DFT results

4H-silicon carbide, C-site O, 4H polytype, charge +1, spin 1/2, on the hexagonal site of C, about Cs symmetry / DD-PBE0 on HSE06 geometries / integrated spin density summed over all C sites: 0.21 electrons / integrated spin density summed over all O sites: 0.10 electrons / integrated spin density summed over all Si sites: 0.69 electrons